Simulation summary

Task: estimate the r²SCAN result for a Sc dopant on a Rh site in RhSn$_2$ (I4/mcm) (on 1 of 8 sublattice sites).
Answer: density of states N(E) averaged over approximately E$_F$ ± 0.4 eV 0.420 states/eV per atom

Task: estimate the r²SCAN result for the (111) face of iron (Fm$\bar{3}$m) (5.9-Å-thick slab).
Answer: density of states N(E) averaged over approximately E$_F$ ± 0.2 eV 1.153 states/eV per atom and spin polarisation in the vicinity of the Fermi level -72.38 %

Task: estimate the r2SCAN+D4 result for BaH$_5$O$_3$Br (P4/nmm).
Answer: calculated widest gap in the density of states around E$_F$ 5.519 eV and calculated HOMO-LUMO energy gap ΔE$_{HL}$ 5.519 eV

Q: What does PBEsol give for a Re dopant on a Co site in TaCo$_2$ (Fd$\bar{3}$m) (on 1 of 16 sublattice sites) (remark: doubtful)?
A: The net spin magnetization integrated over the cell is 3.869 Bohr magnetons.